Crystal & Space group & System & Method & Remark & Result \\
\hline
intermediate complex in the gas-phase conversion of RuF5 and Si2Cl6 into Ru(SiCl3)F4 and SiCl3F & - & multiplicity 4, sole reacting bonds old Ru-F and new Si-F & PBE0-D3(BJ)//ωB97X-D3(BJ) & not checked against measurements & ΔH_298 with respect to the isolated reactants -111.6 kJ/mol \\
zinc-blende GaAs & - & Sb incorporated on the Ga sublattice & r²SCAN with HSE06 band edges & unreliable, as a larger cell changes the relaxation energy greatly & Franck–Condon shift for electron capture at charge +2 0.22 eV \\
the gas-phase dissociation YEt2(NH2)⁺ (rearranged) → YEt(NH2)⁺ (rearranged) + C2H5 & - & - & ωB97M-V//ωB97X-D3(BJ) & not checked against measurements & D(0 K) 0.95 eV \\
ZrSi2 & No. 63 & Cl trapped at a vacancy of Zr, 3 Zr and 7 Si around the Cl atom, Si of the host moved out of lattice position & DFT-r2SCAN & not checked against measurements & interstitial Cl–vacancy binding energy without zero-point correction (positive = attractive) 2.26 eV; interstitial Cl–vacancy binding energy including zero-point energy (positive = attractive) 2.26 eV \\
pristine (-111) facet of m-HfO2 & - & Si atom (in SiH3; bonded to 3 H, and to O of the surface) of reacted SiH3Cl (split into SiH3 (on O) and Cl (on Hf)), adsorbed at an areal density of 0.76/nm² & HSE06 ΔSCF on r²SCAN+rVV10 geometries & its lab check passed, but had no case like this; other products may be lower & EB(Si 2p3/2) (adsorbate-free surface E_vac = 0, calibrated to one experimental line) 106.63 eV \\
gas-phase ligand-exchange TS for WOF4 + SiH(CH3)3 → WH(O)F3 + SiF(CH3)3 & - & S = 0 pathway & ωB97X-D3(BJ) & - & absolute frequency of the imaginary mode 169 cm⁻¹; W–Si distance for the extra bond between the two reactants 3.07 Å; bond order (Mayer) of the additional W···Si bonding interaction between the reactants 0.16; net Hirshfeld charge on the first reactant moiety -0.14 e \\
rock salt Al0.67Sc0.33N with Ca on 8.33% of the cation sites and Ti on 8.33% of the cation sites & - & stress-free, one quasi-random Al24Sc16Ti4Ca4N48 cell & HSE06 on r²SCAN+rVV10 geometries & this method missed its lab check & calculated Eg (counting any defect levels) 1.10 eV \\
α-cristobalite SiO2(101) with 4.9 single silanols per nm² & - & reaction B-O-H* + ZnEt2 → B-O-ZnEt* + C2H6 (next cycle's ligand exchange; following O-H* + BCl3 → O-BCl2* + HCl and then O-BCl2* + H2O → O-BCl(OH)* + HCl and then O-BCl(OH)* + H2O → O-B(OH)2* + HCl; the grafted B is bonded to one O of the surface), 1.63 nm² cell & RPBE//r²SCAN+rVV10 & r2SCAN+rVV10 missed its lab check on barriers & energy barrier relative to the adsorbed reactants 0.68 eV; energy of the transition state with respect to the infinitely separated reactants 1.10 eV; reverse barrier height measured from the adsorbed product state 1.74 eV; overall energy barrier including desorption (largest rise from any state to a subsequent one) 1.10 eV \\
Si-terminated hexagonal MoSi2(10-11) with subsurface interstitial F & - & 5.6 F/nm² adlayer (4 per cell), weakest-bound atom placed in its most stable position at most 2.15 Å beneath the surface, all others adsorbed & rev-vdW-DF2 & this method missed its lab check on pure metals; metastable, as a structure with a displaced host atom lies lower & energy relative to the adsorbed state F* 4.61 eV \\
perovskite CaTiO3 with 4 Na for Ca and 4 Nb for Ti in 8 formula units & - & one quasi-random cell, stress-free, space group P1, pseudocubic axes a ≤ b ≤ c & DFT-PBEsol & the same calculation in PBEsol on the r2SCAN+rVV10 structure missed its lab check & electronic dielectric constant along a 5.99; ε∞ along b 5.88; ε^∞_cc 5.76 \\
borophosphosilicate glass (Si28B6P4O75, B:P:Si = 3:2:14) & - & reaction Si-O + H2S → Si-SH + H-O of one molecule with one Si-O bond, at one 1.66 Å bond picked for a low transition state, with the attacked Si bonded to 4 O, and the leaving O to 1 P and 1 Si at an angle of 123° to the bond, with the molecule beside it, before it reacts & r²SCAN+rVV10 & the glass is a bond-switching model; other bonds change too & Si(attacked)–O(leaving) distance 1.66 Å; distance between the attacked Si and the S of the molecule 3.80 Å; distance of the transferred hydrogen atom from the molecule's sulfur atom 1.34 Å; distance of the transferred hydrogen atom from the leaving oxygen atom 3.32 Å \\
wurtzite GaN & - & K incorporated on the Ga sublattice, total magnetic moment 2 μB for q = 0 and 1 μB for q = -1 & DFT-r2SCAN & the spin is unsure; the carrier moves to other atoms on the way, and a lower barrier may exist; such barriers missed their lab check, and real ones can be far lower & classical electron capture barrier at charge 0 from the configuration coordinate diagram 2.43 eV; Marcus electron-capture barrier, q = 0 1.30 eV \\
surface reaction SiHCl2_ads → SiHCl_ads + Cl_ads on single-crystal Rh(100) & - & - & r²SCAN+rVV10//rev-vdW-DF2 & not checked against measurements & surface reaction energy ΔE, each adsorbate in its own cell -1.01 eV \\
near-interface Si dangling bond backed by three Si, Al2O3 on Si(001) & - & 0.5 Å into the Si from interface 2, the lower (001) face of Si against Al2O3, total charge 0, reaction: Si-H + H′2 → Si-H′ + HH′ & DFT-HSE06 & one path at one site in one model; this method missed its lab check & forward barrier height 2.59 eV; energy of the transition state relative to the final state 2.51 eV; reaction energy, ΔE 0.08 eV \\
Si52N56H16 supercell representing Si-rich amorphous SiN:H with 13 at% H & - & reaction Si-H + NH3 → Si-NH2 + H2 of one molecule with one Si-H bond, at one 1.48 Å bond picked as typical, with the attacked Si bonded to H at 1.48, N at 1.75, N at 1.77 and Si at 2.41 Å, and the leaving H to 1 Si & rev-vdW-DF2 on r²SCAN+rVV10 geometries & barely checked against measurements; the glass is a bond-switching model; probably about 0.2 eV too low, to judge by coupled cluster on molecules & TS energy (relative to the isolated molecule and bare glass) 1.54 eV \\
wurtzite AlN & P63mc & Ru on Al's site, charge +2, spin 1/2, about Cs symmetry, nucleus: Al with 4 N at 1.86 to 1.96 Å, 3.18 Å from the atom with the most spin, mean of 2 alike & DD-PBE0 on HSE06 geometries & the isotropic part lacks core polarization & ²⁷Al Fermi contact coupling A_iso 14.7 MHz; ²⁷Al anisotropic hyperfine constant b (A∥ = a + 2b) 2.25 MHz \\